DFT results

When Al–amidinate cleavage in adsorbed [MeC(NMe)2]AlI yielding surface-bound AlI and MeC(NMe)2 fragments on Al/Co-terminated CoAl(110) (Me-amd: N,N'-dimethylacetamidinate) is calculated with harmonic transition-state theory on RPBE//rev-vdW-DF2 (remark: the barrier may be far too high, as the path may not begin at the reactant's lowest pose), the base-10 logarithm of the per-site reverse rate constant in s⁻¹ at 300 °C and unit coverages is 8.2. When RuCl2(CO)2(a) → RuCl2(CO)(a) + CO(a) on oxygen-precovered ruthenium (0001) at 9.8 O nm⁻² (slab cell with a surface area of 1.02 nm²) is calculated with harmonic transition-state theory on rev-vdW-DF2 (remark: this method missed its lab check on clean surfaces' barriers; the layer rearranges into a higher form than its reference, and a lower one may exist; the barrier may be too high, as the path starts above the reactants' lowest state), the base-10 logarithm of the per-site reverse rate constant in s⁻¹ at 300 °C and unit coverages is 1.9.